Calculated properties

Ca2GeO6Ti in P21/c; r²SCAN; mass density: 4.59 g cm⁻³; E_hull (compound itself excluded from the hull): 13 meV/atom; cohesive energy per atom: 5.96 eV/atom
Cu2Lu5Pd2 in I4/mmm; r²SCAN; mass density: 10.71 g cm⁻³; E_hull (compound itself excluded from the hull): 35 meV/atom; cohesive energy per atom: 4.68 eV/atom; electronic density of states at the Fermi level N(E_F): 0.64 per eV per atom
Au2Cd9Pd6Pt in Cmmm; r²SCAN; mass density: 11.92 g cm⁻³; E_hull (compound itself excluded from the hull): 11 meV/atom; cohesive energy per atom: 2.99 eV/atom; electronic density of states at the Fermi level N(E_F): 0.30 per eV per atom
Al3GaLi2N2O4 in Pmc21; r²SCAN+rVV10; mass density: 3.46 g cm⁻³; E_hull (compound itself excluded from the hull): 39 meV/atom; cohesive energy per atom: 5.58 eV/atom
Sn4Te2Y in P-3m1; r²SCAN; mass density: 5.29 g cm⁻³; E_hull (compound itself excluded from the hull): 61 meV/atom; cohesive energy per atom: 3.68 eV/atom; electronic density of states at the Fermi level N(E_F): 0.01 per eV per atom
IMnPd4 in I4/mmm; r²SCAN; mass density: 8.95 g cm⁻³; E_hull (compound itself excluded from the hull): 119 meV/atom; cohesive energy per atom: 3.70 eV/atom; electronic density of states at the Fermi level N(E_F): 0.87 per eV per atom
HgAl2Te4 in Pmn21; r²SCAN; mass density: 5.53 g cm⁻³; E_hull (compound itself excluded from the hull): 11 meV/atom; cohesive energy per atom: 2.86 eV/atom; vs experimental value: HgAl2Te4 (phase not stated): density = 5.81 g/cm³ (defect chalcopyrite structure uncertain)
AcGe3Ti in P63/mmc; r²SCAN; mass density: 7.62 g cm⁻³; cohesive energy per atom: 4.70 eV/atom; electronic density of states at the Fermi level N(E_F): 0.255 per eV per atom